First-principles data

With DFT-r2SCAN, we obtain for the (10-12) surface of Hf3SnN2 (P63/mmc) an E<sub>vac</sub> − E<sub>F</sub> of 3.57 eV.
Calculations on the (0001) facet of TiNb<sub>2</sub>S<sub>6</sub> (P-3m1) with DFT (LDA) yield an E<sub>vac</sub> − E<sub>F</sub> of 6.36 eV.
With DFT-r2SCAN, we obtain for the (0 2 1) facet of Ir<sub>3</sub>GeSi<sub>2</sub> (Pnma) an E<sub>vac</sub> − E<sub>F</sub> of 4.89 eV.
With DFT-r2SCAN, we obtain for the (211) surface of LaMg2Zn4 (I4/mmm) an E<sub>vac</sub> − E<sub>F</sub> of 3.66 eV.
With r2SCAN+rVV10, we obtain for the (1 0 0) facet of ReIrPt (Pnma) an E<sub>vac</sub> − E<sub>F</sub> of 5.17 eV.
With DFT-r2SCAN, we obtain for the (1 0 1) facet of TiRe<sub>2</sub>FeAl<sub>2</sub> (C2/m) an E<sub>vac</sub> − E<sub>F</sub> of 4.53 eV.
With DFT-r2SCAN, we obtain for the (001) surface of ScTi3C3N (P4/nmm) an E<sub>vac</sub> − E<sub>F</sub> of 2.97 eV.
Calculations on the (10-1) surface of Zr5TaN6 (C2/m) with DFT-r2SCAN yield an E<sub>vac</sub> − E<sub>F</sub> of 2.31 eV.
With DFT-r2SCAN, we obtain for the (1 0 2) facet of BaCaPd<sub>4</sub>Si<sub>4</sub> (P4/mmm) an E<sub>vac</sub> − E<sub>F</sub> of 3.43 eV.
Calculations on the (10-10) facet of Fe<sub>2</sub>Co (P-3m1) with DFT-r2SCAN yield an E<sub>vac</sub> − E<sub>F</sub> of 4.13 eV.
With DFT-r2SCAN, we obtain for the (1 1 1) facet of HfZr<sub>2</sub>S (P4<sub>2</sub>/n) an E<sub>vac</sub> − E<sub>F</sub> of 3.44 eV.
With DFT-r2SCAN, we obtain for the (10-12) surface of LaAl3 (P63/mmc) an E<sub>vac</sub> − E<sub>F</sub> of 3.14 eV.